crystal & space group & system & theory & remark & result \\
\hline
clean InAs (111)B substrate with the (2×2) surface structure & - & reaction Sb(CH3)3(g) → Sb(CH3)2* + CH3* (dissociative adsorption) at two atoms of one trimer (bare As and bare As), 1.92 nm² cell & HSE06-D3(BJ)//r2SCAN+rVV10 & not checked against measurements; other bonds change too & reaction energy (from the separated reactants to the product) -0.21 eV \\
free-standing HfO$_2$ slab (parent phase: polar orthorhombic Pca21, orientation: (111), cation layers: 6) & - & polar axis c, with 1 × (OH⁻ added on the positive face and H⁺ added on the negative face), doped with 2 La for Hf and 1 O vacancy per 45 Å² cell, dopants in the outermost cation layer at the polarization's positive face & PBEsol on r2SCAN+rVV10 geometries & not checked against measurements; sensitive to the arrangement of H & change on doping in the vacuum-level step (polarization's positive face minus polarization's negative face) -1.32 eV \\
amorphous In-Ga-O with In:Ga = 1:2 & - & O atom (bonded to 1 In and 2 Ga; 3.31 Å from the defect) at interstitial H (charge -1; as H on metal; nearest metals Ga at 1.8 Å, In at 2.0 Å, In at 2.7 Å, Ga at 3.2 Å and In at 3.4 Å) & LAK on r2SCAN geometries & such values missed their lab check; a learned potential made the glass; usually not the lowest form at this charge & quadrupole coupling C_Q of ¹⁷O 4.91 MHz \\
tantalum(V) nitride & Cmcm, no. 63 & point defect Ag$_{Ta}$, on the 8f site with 6 N neighbours at a mean 2.09 Å & r2SCAN with HSE06 band edges & less sure for a partly filled d or f shell; a charge may not be stable & transition level above valence band (-2/-3) 1.43 eV; transition level below conduction band (-2/-3) 0.84 eV; transition level above valence band (-3/-4) 1.63 eV; transition level below conduction band (-3/-4) 0.64 eV \\
antipolar orthorhombic (Pbca) HfO2 with La on 12.5% of the cation sites and compensating vacancies on 3.12% of the O sites, with the dopants filling adjacent cation planes in turn, normal to the polar phase's a axis & - & stress-free, Hf28La4O62 cell & DFT-r2SCAN & not checked against measurements & energy relative to the polar Pca21 phase -22.9 meV per formula unit \\
SiO$_2$-covered 4H-SiC(11$\bar{2}$0) & - & C atom (bonded to 3 Si at 1.79 to 1.80 Å; 2.1 Å from the defect's centre; 3.6 Å into the 4H-SiC from the interface) at a Si vacancy (charge -2; spin moment 2 μB; 5.3 Å into the 4H-SiC from the interface) in a stack & PBEsol ΔSCF on HSE06 geometries & atoms' shifts narrowly missed their lab check; one small model of the interface; the mean of any spin-split line & core-level C 1s binding-energy shift (relative to the same atom without the defect) -2.48 eV \\
SiMe3(NMe2) adsorbed on fluorinated wurtzite ZnO(0001), with 5.6 bridging F per nm² & - & coverage 0.92 per nm², intact & r2SCAN+rVV10 & the slab has an unscreened polarization field; a bond of the surface opens & deformation energy of the surface 1.06 eV; deformation energy of the adsorbate 0.40 eV; interaction energy of the deformed adsorbate and surface -3.00 eV; nonlocal dispersion term of the adsorption energy -0.60 eV \\
amorphous In-Ga oxide (In:Ga = 2:1) & - & O atom (neighbours In at 2.16 Å (which has 5 O), In at 2.18 Å (5 O), In at 2.24 Å (5 O), In at 2.44 Å (6 O); 2.33 Å from the defect) at an O vacancy holding one H (charge +1; as H on metal; the missing O was bonded to 2 In and 1 Ga; nearest metals Ga at 1.9 Å, In at 2.3 Å, In at 2.6 Å, In at 3.2 Å and In at 3.4 Å) & LAK on r2SCAN geometries & such values missed their lab check; a learned potential made the glass & quadrupole coupling C_Q of ¹⁷O 2.42 MHz; field-gradient asymmetry η 0.49 \\
amorphous multicomponent oxide with In, Ga and Zn cations in a mole ratio of 4:1:1 & - & In atom (bonded to 4 O; to 5 O without the defect; 2.04 Å from the defect) at an O vacancy with one H 2.5 Å away (charge -1; as H on metal; the missing O was bonded to 4 In; the metals nearest to the vacant site are In at 1.9 Å, In at 2.0 Å, In at 2.0 Å, In at 2.4 Å and In at 3.7 Å) & LAK on r2SCAN geometries & such values missed their lab check, which had only other elements; a learned potential made the glass; the structure isn't a minimum in HSE06; it may ionize in a larger cell; metals trap two of the electrons, and in HSE06 such forms are almost never as stable as charge +1; includes a lasting rearrangement of the glass & quadrupole coupling C_Q of ¹¹⁵In 180 MHz \\
hydrogen interstitial defect in a-Sn-Zn-O, Sn/Zn = 1/1 & - & 155-atom sample no. 1 & HSE06 (relaxed in HSE06) & a learned potential made the glass; the activation energy is too high, to judge by measurements on In-Ga-Zn oxides & long-range migration barrier from the deepest site (charge +1) 1.49 eV \\
a regular Si-Ge bond near the interface of SiO2 on Ge(001) & - & 0.2 Å into the amorphous SiO2 from interface 2, total charge +1, reaction: Si-H-Ge → Si-Ge + H on a nearby anion & DFT-HSE06 & one path at one site in one model; an end point may not be fully relaxed; more than one step, with one saddle converged; not checked against measurements & forward barrier 1.16 eV \\
monoclinic hafnium oxide & P2$_1$/c, no. 14 & Al$_{Hf}$-Al$_{Hf}$ associate, charge -1, spin 1/2, about C1 symmetry, nucleus: Al with 4 O at 1.84 to 1.88 Å, part of the defect, 2.62 Å from the atom with the most spin & r2SCAN on HSE06 geometries & this charge is never the stable one & quadrupole coupling eQVzz/h of ²⁷Al 9.65 MHz; net spin on the atom (in its Voronoi cell) -0.006 electrons \\
Ge-doped MgZnO$_2$ (Pmc2₁), 6.25% Ge_Zn, 1.3×10²¹ cm⁻³ & - & ordered alloy, periodic array of neutral dopants, at the undoped r2SCAN lattice, second-lowest competing form, site symmetry m & DFT-r2SCAN & not checked against measurements & energy relative to the preferred form with site symmetry m 0.33 eV; mean nearest-neighbor distance of Ge 2.106 Å; shortest nearest-neighbor distance of Ge 2.044 Å; longest nearest-neighbor distance of Ge 2.162 Å; displacement of Ge from the lattice site 0.07 Å \\
silicon carbide & P6$_3$mc, no. 186 & Ta substituting for Si at an a-type threading edge dislocation (TED), 4H polytype, Burgers vector 1/3⟨11-20⟩, line along [0001], glide plane (1-100), lowest core structure found, one defect per 10.1 Å of line & HSE06 on r2SCAN geometries & the same calculation in r2SCAN missed its lab check in Si; may not be converged with the cell's size; a better reconstructed core would probably bind less & binding energy to the dislocation (positive if they attract, Fermi level 0.97 eV above the valence band) 3.14 eV; binding energy to the dislocation (positive if they attract, Fermi level 1.89 eV above the valence band) 3.94 eV \\
bare amorphous Al2O3 & - & surface Al atom (bonded to 3 O, and to F of the adsorbate; 0.2 Å below the adsorbate-free surface's top heavy atom) beside reacted WF6 (split into F5W (on Al and O) and F (on Al)), coverage 0.90 per nm² & HSE06 ΔSCF on r2SCAN+rVV10 geometries & its lab check passed, but had no case like this; one small patch, and a learned potential made the glass; its calibration, in a metal, may not carry over; other products may be lower & core-level Al 2p3/2 binding energy (from the vacuum level of the adsorbate-free surface, calibrated to one measured line) 80.51 eV \\
Br-terminated Si(100)-(2×1) (one Br per dimer atom) & - & one impact of a neutral 25 eV F atom, incident along the normal, on a line that passes 0.93 Å from Br 2.1 Å above the top and 0.70 Å from Si at the top, slab at 0 K & r2SCAN molecular dynamics & not checked against measurements; a longer run might end differently; one trajectory, not a mean & relaxed depth of the F that stays (below the host's highest atom, negative above it) -0.6 Å; number of the slab's bonds left broken (between the atoms that remain, after relaxing) 1; number of new bonds in the slab (between the atoms that remain, after relaxing) 0.00 \\
HfSiO4 & I41/amd & vacancy of Si, charge +2, spin 2, about Cs symmetry, nucleus: O with 1 O at 1.32 Å and 1 Hf at 2.27 Å, 6.44 Å from the atom with the most spin & DFT-HSE06 & a lower, rearranged state exists; the state is in doubt; the sign means little, as η is near 1 & quadrupole coupling eQVzz/h of ¹⁷O 14.4 MHz; field-gradient asymmetry η 0.97 \\
HfZrO4 & Pc & Si on Hf's site next to interstitial O, polar orthorhombic phase, Hf and Zr in alternate (001) planes, charge -1, spin 1/2, about C1 symmetry, nucleus: Zr with 8 O at 2.13 to 2.45 Å, 2.29 Å from the atom with the most spin & r2SCAN on HSE06 geometries & this charge is never the stable one & quadrupole coupling eQVzz/h of ⁹¹Zr -34.0 MHz; net spin on the atom (in its Voronoi cell) -0.011 electrons \\
gas-phase IrCl3 + SiH(CH3)3 ligand-exchange product complex before dissociation into IrHCl2 and SiCl(CH3)3 & - & spin multiplicity 3 & r2SCAN-D4//ωB97X-D3(BJ) & not checked against measurements; strong spin-orbit coupling is left out & enthalpy at 298 K relative to the separated reactants -157.7 kJ/mol \\
Si$_{0.5}$Ge$_{0.5}$(100)(2×1) with two Cl per dimer (one on each atom) & - & etch step (*GeCl)(*Si)2SiCl + HCl(g) → (*GeCl)(*Si)SiCl2 + *SiH (HCl breaking the Si-Si back bond), at the Si that starts bonded to Cl at 2.05, Si at 2.34, Si at 2.36 and Ge at 2.47 Å, whose 2.36 Å bond breaks, 1.22 nm² cell & r2SCAN+rVV10 & not checked against measurements; one random arrangement of the alloy & adsorption energy before reaction (negative if bound) -0.17 eV; reaction energy (from the separated reactants to the product) -0.08 eV \\
gaseous RuH(CH3)(cod)(CO)2 & - & cod: 1,5-cyclooctadiene & ωB97X-D3(BJ) & - & dipole moment 3.87 D \\
gaseous CuH(dmap) & - & name: (1-dimethylamino-2-propoxo)hydridocopper & binary-encounter-Bethe (BEB) theory on G0W0 levels//ωB97X-D3(BJ) & not checked against measurements & peak total electron-impact ionization cross section 21.1 Å²; electron energy at the peak of the ionization cross section 88 eV \\
corundum-type gallium oxide & - & point defect Mg$_{Ga}$, charge +1, no free-carrier scattering, 1e20 defects/cm³ & HSE06 (partly with r2SCAN force constants) + T-matrix and Boltzmann transport & the same calculation in r2SCAN missed its lab check on dopants that give free carriers; the defect's scattering is probably a little low & mean phonon-defect scattering rate (1.5 THz) 2.6 ns⁻¹; mean phonon-defect scattering rate (2 THz) 8.3 ns⁻¹; mean phonon-defect scattering rate (3 THz) 59 ns⁻¹; mean phonon-defect scattering rate (4 THz) 95 ns⁻¹; mean phonon-defect scattering rate (6 THz) 100 ns⁻¹; mean phonon-defect scattering rate (8 THz) 150 ns⁻¹ \\
amorphous Ga-Zn-O with Ga:Zn = 2:1 & - & O atom (bonded to 2 Ga and 1 Zn; 3.46 Å from the defect) at interstitial H (charge -1; as H on metal; nearest metals Ga at 1.6 Å, Zn at 1.8 Å, Ga at 2.9 Å, Ga at 3.2 Å and Zn at 3.2 Å) & DFT-r2SCAN & such values missed their lab check; a learned potential made the glass; usually not the lowest form at this charge & quadrupole coupling C_Q of ¹⁷O 5.14 MHz; field-gradient asymmetry η 0.31 \\
gas-phase reaction MoH2Cp2 + SiH(NH2)3 → MoH3Cp + Si(NH2)3(cyclo[CHCHCHCHCH]) & - & second reactant: a molecular model of a hydride on nitride; surface modeled: silicon nitride & PW6B95-D3(BJ)//ωB97X-D3(BJ) & not checked against measurements; the saddle lies below the separated products; another of the model's groups binds in the highest saddle, which may lie too low & activation enthalpy at 298 K (from separated reactants, triplet path) 268.3 kJ/mol \\
rutile-type TiO$_2$ incorporating 3 B on the Ti sublattice and 1 B in the interstices per 16 formula units & - & lowest arrangement found, stress-free, space group P1, the ideal rutile cell's axes a ≤ b, single domain at 0 K and fixed strain & DFT (LDA) & the same calculation in r2SCAN+rVV10 missed its lab check; the rutile cell can't hold a distortion that may lower it; the cell is polar, so this may be a frozen ferroelectric's response; undoped rutile TiO2 comes out much too soft & permittivity between fields of ±1 MV/cm (along b) 56.6; polarization induced by 1 MV/cm (along b, in the stiffer sense) 4.76 μC/cm²; energy density stored at 1 MV/cm (along b, in the stiffer sense) 2.32 J/cm³; polarization induced by 1 MV/cm (along b, in the softer sense) 5.09 μC/cm²; energy density stored at 1 MV/cm (along b, in the softer sense) 2.54 J/cm³ \\
Ga-doped MgZnO$_2$ (Pmc2₁), 12.5% Ga_Mg, 2.6×10²¹ cm⁻³ & - & ordered alloy, periodic array of neutral dopants, at the undoped r2SCAN lattice, no spin-orbit coupling & HSE06 on r2SCAN geometries & this method missed its lab check & Fermi level above the valence band edge 5.067 eV; rise of the absorption edge 1.251 eV; optical effective mass of the electrons 0.552 m_e; unscreened plasma energy 2.57 eV \\
gallium nitride & - & Fe$_{Ga}$-Ca$_{Ga}$ associate, charge -1, spin 5/2, about Cs symmetry, nucleus: Ga with 4 N at 1.89 to 1.97 Å, 3.29 Å from the atom with the most spin, mean of 2 alike & PBEsol on HSE06 geometries & the isotropic part lacks core polarization & isotropic ⁶⁹Ga hyperfine coupling a 10.9 MHz; axial ⁶⁹Ga hyperfine coupling b (A∥ = a + 2b) 0.99 MHz \\
zinc-blende AlAs & F-43m & Sn on Al's site next to a vacancy of Al, in the lowest form on its migration path & DFT-r2SCAN & a rival form or path lies close; not checked against measurements & relaxation volume (charge -2, Fermi level at the valence band top) -1.9 Å³; relaxation volume (charge -2, Fermi level at the conduction band bottom) 4.4 Å³ \\
amorphous multicomponent oxide with In, Ga and Zn cations in a mole ratio of 1:2:1 & - & Ga atom (bonded to 4 O; 3.61 Å from the defect) at an O vacancy (charge +2; the missing O was bonded to 1 In, 1 Ga and 1 Zn; nearest metals Zn at 2.4 Å, Ga at 2.8 Å, In at 2.9 Å, Ga at 3.1 Å and Ga at 3.2 Å) & HSE06 on r2SCAN geometries & such values missed their lab check; a learned potential made the glass & quadrupole coupling C_Q of ⁷¹Ga 10.0 MHz \\
the reaction HCHO* → HCO* + H* on Mo(110) precovered with 6.2 Br per nm² & - & 1.12 nm² cell & harmonic transition-state theory on optB88-vdW//rev-vdW-DF2 & the same calculation in rev-vdW-DF2 missed its lab check on clean surfaces' barriers & log10 of the forward rate constant in s⁻¹ (200 °C) 10.3; log10 of the forward rate constant in s⁻¹ (300 °C) 10.8; log10 of the forward rate constant in s⁻¹ (400 °C) 11.1; log10 of the backward rate constant in s⁻¹ (300 °C, per site at unit coverages) 4.4 \\
the reaction H2* → 2 H* on Ni-terminated δ-Ni2Si(100) (axes b < a < c) precovered with 13.4 Si per nm² & - & 1.05 nm² cell & harmonic transition-state theory on r2SCAN+rVV10//rev-vdW-DF2 & the same calculation in rev-vdW-DF2 missed its lab check on clean surfaces' barriers & log10 of the forward rate constant in s⁻¹ (200 °C) 4.0; log10 of the forward rate constant in s⁻¹ (300 °C) 5.0; log10 of the forward rate constant in s⁻¹ (400 °C) 5.7; log10 of the reaction probability per collision from the gas (300 °C) -6.5 \\